{"formula": "CsMgF3", "sg": "Pm-3m", "case": "-1.5% strain applied along the [111] axis", "xc": "PBEsol", "length of lattice vector a [Å]": 4.170, "mass density [g/cm³]": 4.908, "average nearest-neighbor distance [Å]": 2.254, "shortest Mg–neighbor distance in the first coordination shell [Å]": 2.085, "d_max from Mg to its first coordination shell [Å]": 2.085, "mean transverse strain ε_trans [%]": 0.329}
{"formula": "TiTaVSi6", "sg": "P2", "xc": "PBEsol", "volume per atom [A^3/atom]": 13.6}
{"formula": "Li2AuAgZn2", "sg": "P-6m2", "xc": "SevenNet-l3i5 (machine-learned potential)", "remark": "without LO-TO splitting", "top zone-centre optical mode [cm-1]": 398}
{"formula": "Sc3In2Al3N8", "sg": "C2/m", "xc": "PBEsol", "remark": "doubtful: the differences between the cells may be largely numerical noise or rounding", "effective mass of electrons [m_e]": 0.53}